{"compound": "ScNbO4", "space_group": "#4", "system": "wavelength: 193", "method": "hybrid DFT (HSE06)", "real part of the complex refractive index at 193 nm from HSE06 bands": 2.42, "birefringence at 193 nm from the HSE06 band structure": 0.199}
{"compound": "α-Fe2O3", "system": "wavelength: 193", "method": "hybrid DFT (HSE06)", "real part of the complex refractive index at 193 nm from HSE06 bands": 2.02, "birefringence at 193 nm from the HSE06 band structure": 0.144}